a Mo3P/AlN (10-10) stack was studied in DFT-r2SCAN, where its γ_int equals 2.09 J m-2.
Within r²SCAN+rVV10 with HSE06 band edges, cubic CeO2 (110) covered by cubic NaCl (110) is found to have a ΔEv (NaCl relative to CeO2) of 0.12 eV and a ΔEc (NaCl relative to CeO2) of 3.33 eV.
the hexagonal Mo2GaC (0001)/orthorhombic MoO3 (100) interface was studied in r²SCAN+rVV10 (remark: this method failed a lab check: work of separation), where its work of separation per unit area equals 2.12 J m-2.
Within r²SCAN+rVV10, Bi (0001) in contact with wolframite-type MgWO4 (010) is found to have an interface distance d_int of 2.86 Å.
ScNi2Ga on Cd2SeTe(001) was studied in DFT-r2SCAN, where its γ_int equals -0.07 J m-2.
the Al2O3/Mo3Hf interface was studied in r²SCAN with HSE06 band edges (remark: a learned potential made the glass; doubtful), where its Schottky barrier to the valence band equals 4.456 eV.
tetragonal CuAlSe2 (110) covered by cubic AlP (110) was studied in DFT-HSE06 (remark: this method missed its lab check), where its ΔEc (AlP relative to CuAlSe2) equals -0.43 eV.
Within r²SCAN+rVV10, the cubic HoHg (110)/cubic ErNiSb (110) interface is found to have a closest atomic contact across the interface of 2.74 Å and an interface dipole Δ of 0.16 eV.
Within r²SCAN+rVV10 with HSE06 band edges, 1L-ZrS2 on a ZrSiS electrode (remark: this method failed a lab check: a barrier's change between two contacts, against spectra) is found to have a Schottky barrier to the conduction band of 0.268 eV and a Schottky barrier to the valence band of 1.718 eV.
the cubic SrTiO3 (110)/monoclinic HfSe3 (001) interface was studied in r²SCAN+rVV10, where its work of separation per unit area equals 0.37 J m-2, its closest atomic contact across the interface equals 3.32 Å and its interface dipole Δ equals 0.18 eV.
Within r²SCAN+rVV10, the tetragonal TiH2 (101)/rhombohedral Bi2Te2S (0001) interface (remark: this method failed a lab check: work of separation) is found to have a work of separation per unit area of 0.50 J m-2.
Within r²SCAN+rVV10, the tetragonal InGaP2 (100) [zincblende (110)]/cubic GaP (110) interface is found to have a work of separation per unit interface area of 2.02 J m-2, a minimum atom–atom separation across the interface of 2.33 Å and an interface dipole Δ of 0.12 eV.
Within r²SCAN+rVV10 with HSE06 band edges, cubic TbMg (110) on top of monoclinic V2O5 (001) (remark: this method failed a lab check: a barrier's change between two metals on one substrate; 4f levels left out) is found to have a Schottky barrier to the conduction band of 0.24 eV and a Schottky barrier to the valence band of 2.60 eV.
Within DFT-r2SCAN, the Al2O3/crystalline Ta3TiN4 interface, interfacial oxygen 4.5 nm⁻² (remark: a learned potential made the glass) is found to have a work function of the separated electrode of 5.938 eV.
Within r²SCAN+rVV10 with dielectric-dependent hybrid r²SCAN band edges, tetragonal MgGeP2 (110) covered by tetragonal CdSiAs2 (110) (remark: not checked against measurements) is found to have a ΔEv (CdSiAs2 relative to MgGeP2) of 0.68 eV and a ΔEc (CdSiAs2 relative to MgGeP2) of -0.05 eV.
a-SiO2/largely crystalline HfO2 with a mixed DyO_x–TiO_x layer (50% Dy, 50% Ti) was studied in DFT-r2SCAN (remark: a learned potential made the glass), where its Vth change equals -0.219 V, its increase in stack thickness equals 2.481 Å and its formation energy E_f per cation (crystalline oxide reference) equals -0.028 eV.